At the GLLB-SC level, ZnBeS2(11-20) (space group Cm, monoclinic) (7.2 Å thick) shows a theoretical VBM–CBM gap of 5.34 eV.

According to PBEsol, the (010) surface of Ti3MoC4 (space group C2/m) (4.6 Å film) has a surface energy γ of 3.74 J/m^2.